Computed values

compound; case; theory; remark; result
non-crystalline phosphorus-selenium (13 at.% P and 87 at.% Se); -; r2SCAN+rVV10; a learned potential made the glass; "mean Born charge (P) 1.57 e; mean Born charge (Se) -0.24 e"
non-crystalline Hf2Si2N2O5; Pt_Si, site-averaged; HSE06; "this method failed its lab check in oxides; a learned potential made the glass"; "effective correlation energy U (charge -1) 0.83 eV; effective correlation energy U (charge -2) 0.85 eV"